First-principles data

Within G0W0@ωB97X-D3(BJ)//ωB97X-D3(BJ), gaseous SiOCl(OH) (name: chloro(hydroxo)oxosilicon) is found to have an E_B of occupied level 7 (numbered from the HOMO, degenerate levels grouped) of 16.3 eV. gaseous FeH (name: iron monohydride) was studied in binary-encounter-Bethe (BEB) theory on Hartree-Fock orbitals with an ωB97M-V threshold (remark: not checked against measurements; Hartree-Fock's electronic state differs from DFT's, so it's rougher), where its total electron-impact ionization cross section at 8 eV equals 0.123 Å², its total electron-impact ionization cross section at 10 eV equals 0.775 Å², its total electron-impact ionization cross section at 12 eV equals 1.34 Å², its total electron-impact ionization cross section at 15 eV equals 2.11 Å², its total electron-impact ionization cross section at 20 eV equals 3.11 Å² and its total electron-impact ionization cross section at 30 eV equals 4.21 Å². Within rev-vdW-DF2//r2SCAN+rVV10, the reaction O-SnCl3* + H2O → O-SnCl2(OH)* + HCl (co-reactant's ligand exchange; following O-H* + SnCl4 → O-SnCl3* + HCl; the grafted Sn is bonded to one O and one OH of the surface) on a-InGaZnO₄ (6.9 OH/nm²) (in-plane supercell area of 1.16 nm²) (remark: not checked against measurements; includes a rearrangement of the surface; one patch of a glass that a learned potential made; other bonds change too) is found to have an adsorption energy prior to reaction (negative values indicate binding) of -0.92 eV. Ir on W's site at the top of the slip by 1/2[11-1] on (112) in W (wolfram) (space group Im-3m, #229) was studied in PBEsol on r2SCAN geometries (remark: not checked against measurements), where its segregation energy at the site closest to the fault plane (negative = bound) equals -1.291 eV. perovskite CaTiO₃:Ga,Ta (1 Ga_Ti + 1 Ta_Ti per 8 f.u.) (lowest-energy configuration found, zero stress, space group P1, pseudocubic axes with a ≤ b ≤ c) was studied in DFT-PBEsol (remark: not checked against measurements; includes local shifts around the defects), where its average Ti polar off-centering along a equals 0.015 angstrom, its avg. Ti polar shift ∥ b equals 0.016 angstrom and its average polar displacement of Ti along c equals 0.025 angstrom. Within r2SCAN+rVV10//rev-vdW-DF2, CH₃CH₂OH on Mo(110) with preadsorbed ethylbenzene (1.7 molecules/nm²) (1.75 nm² cell, PhEt: ethylbenzene) (remark: the same calculation in rev-vdW-DF2 missed its lab check on clean surfaces; the search may have missed a lower arrangement of the layer; the clean surface's cell may differ in width) is found to have a change in adsorbate binding energy from the clean surface (positive = weakened, negative = strengthened) of 0.26 eV. Within LAK on r2SCAN geometries, Si₃Ge (space group P-4m2) in which O replaces 6.25% of the Ge atoms (7.5×10²⁰ cm⁻³) (ordered alloy, periodic array of neutral dopants, at the undoped r2SCAN lattice, site symmetry mm2, no spin-orbit coupling) (remark: not checked against measurements) is found to have a VBM energy of the doped crystal relative to the pristine VBM, after alignment at the host cores of -0.173 eV, a spectral weight retained by the valence band edge of 74 %, an O character at the top of the valence band of 1.9 %, a doping-induced conduction band edge shift (aligned at the host cores) of 0.198 eV, a CBM spectral weight of 85 % and a proportion of the CBM wavefunction residing on O of 3.0 %. Within RPBE, a single Os adatom on Cu(111) (remark: the same calculation in r2SCAN+rVV10 missed its lab check on metal adatoms) is found to have an adsorption energy relative to the free atom (negative = bound) of -3.111 eV. Within RPBE, S diffusion along the Σ5(210)[001] STGB in fcc Ir (remark: the same calculation in r2SCAN missed its lab check) is found to have an E_segr vs the solute in its ground-state site in bulk Ir (<0 = bound) of -1.78 eV. Within HSE06 ΔSCF, a Ga atom (bonded to 1 H at 1.89 Å and 3 As at 2.40 to 2.41 Å; bonded to the added H; 6.7 Å into the Al0.25Ga0.75As from the interface) at interstitial H (charge +1; 5.6 Å into the Al0.25Ga0.75As from the interface) in a stack of pseudomorphic Al0.25Ga0.75As on GaAs(001) (remark: atoms' shifts narrowly missed their lab check; one small model of the interface; the alloy is an ordered stand-in; includes this model's interface dipole) is found to have a Ga 2p binding energy minus its average over interior sites of the GaAs without the defect of 0.85 eV. a MoSSe/MoSSe bilayer whose lower layer has its Se side up and upper layer its Se side down (S-Mo-Se then Se-Mo-S from the bottom), sliding from AbA BcB to AbA CaC (strain: +4% biaxial, stacking order: bottom → top, anions: uppercase) was studied in optB86b-vdW (remark: not checked against measurements; sensitive to the choice of valence shells), where its formation energy of a shear domain wall within the FK model equals 0.836 eV/nm, its Frenkel-Kontorova tensile soliton energy equals 1.353 eV/nm and its tensile soliton width (Frenkel-Kontorova model) equals 5.47 nm. I in an interstitial position in Pt (platinum) (space group Fm-3m, #225) (1 bar I2 atmosphere, in the absence of compound formation) was studied in DFT (r2SCAN) (remark: not checked against measurements; run without spin, though r2SCAN would give the crystal moments; the small cell strains the interstitial, raising its energy), where its log₁₀ c_eq (dissolved I atoms per host atom, T = 100 °C) equals -105.3, its log₁₀ c_eq (dissolved I atoms per host atom, T = 400 °C) equals -60.3 and its log₁₀ c_eq (dissolved I atoms per host atom, T = 800 °C) equals -39.3. The F–Y complex (F(O)–Y(Hf)) in HfZrO₄ (hafnium zirconate) (space group Pc, #7) (polar orthorhombic phase, Hf and Zr in alternate (001) planes, charge -1, spin 1/2, on the O site with 1 Hf and 2 Zr at a mean 2.11 Å, about C1 symmetry, nucleus: Hf with 7 O at 2.06 to 2.23 Å, 3.39 Å from the atom with the most spin) was studied in r2SCAN on HSE06 geometries (remark: this charge is never the stable one), where its site spin magnetisation (Voronoi-cell integration) equals 0.020 electrons. A Nb-on-Ti substitution in rhombohedral barium metatitanate (space group R3m, #160) was studied in DFT (r2SCAN), where its unpaired electron number in the q = +1 state equals 0.0 and its unpaired electron number in the q = 0 state equals 1. Within DFT-PBEsol, a 3-atom Al cluster on β-Si3N4(10-10) with 4.5 NH2 and 4.5 NH per nm² (unreacted with the surface) (remark: the same calculation in r2SCAN+rVV10 missed its lab check; an atom lies within the surface; the flat form isn't level) is found to have a relative energy of the upright or heaped isomer with respect to the flat-lying isomer of 0.09 eV. Within DFT-PBEsol, In in place of Cu at the Σ = 5 (310) symmetric tilt grain boundary (tilt axis [001]) in θ-CuAl₂ (solute concentration at the boundary of 1 atom/0.91 nm²) (remark: not checked against measurements) is found to have a Δ(2γ_int) per solute atom in the Rice-Wang model, solute at its most stable site on either fracture surface (negative = embrittling) of -1.96 eV.